Computed values

When WSrBa<sub>2</sub>O<sub>6</sub> in C2/m is calculated with r²SCAN, the wavenumber of the highest-lying longitudinal polar phonon is 700 cm-1.
We ran r²SCAN on NbSr<sub>3</sub>LiO<sub>6</sub> in R-3c and found that its wavenumber of the highest-lying longitudinal polar phonon is 686 cm-1.
When AgMgSb in I-4c2 is calculated with r²SCAN, the wavenumber of the highest-lying longitudinal polar phonon is 246 cm-1.
We ran r²SCAN on Ag<sub>2</sub>Ca<sub>3</sub>F<sub>8</sub> in P2/m and found that its wavenumber of the highest-lying longitudinal polar phonon is 454 cm-1.
When CaHPO4·2H2O in Cc is calculated with r2SCAN and r2SCAN+rVV10, the wavenumber of the highest-lying longitudinal polar phonon is 3637 cm-1.
When RuGaSbO<sub>6</sub> in P4<sub>2</sub>nm is calculated with r2SCAN and HSE06, the wavenumber of the highest-lying longitudinal polar phonon is 783 cm-1.
We ran r²SCAN on PdMgBi<sub>2</sub>O<sub>6</sub> in P2<sub>1</sub>/c and found that its wavenumber of the highest-lying longitudinal polar phonon is 619 cm-1.
When BiGaNi<sub>2</sub>Zr<sub>2</sub> in I-42d is calculated with r²SCAN, the wavenumber of the highest-lying longitudinal polar phonon is 261 cm-1.